Formula, Symmetry, System, Method, Remark, Result
amorphous SiO2 with 4.1 Si-CH3 per nm², -, "O atom (bonded to O and Si of the surface) of adsorbed atomic O, coverage 0.69 per nm²", r²SCAN+rVV10, "one small patch, and a learned potential made the glass; at best metastable, as a reacted form is lower; a bond of the surface opens", O–O bond length to the surface 1.47 Å; interatomic distance of the O-Si bond (adsorbate to substrate) 1.69 Å; vertical position with respect to the top non-H surface atom prior to adsorption -1.0 Å
α-alumina, R-3c, "defect pair of a Ga dopant on an Al site and the O self-interstitial, q = 0, point group C1", PBEsol at r²SCAN's lattice, -, O–O bond length at the defect 1.462 Å